[HSE06+D3(BJ)] Bi3S4 (R-3m): formation energy per atom = -0.38 eV atom⁻¹
[DFT (r2SCAN)] Th4N2Sb2SO (C222): effective mass of electrons = 0.40 mₑ
[BEEF-vdW] CaKNb2O6 (Cmmm), +3% shear strain between [010] and [001]: computed electronic band gap = 0.00 eV
[PET-MAD-S 1.6 (machine-learned potential)] B4NbTi2 (Immm): bulk modulus B0 = 206 GPa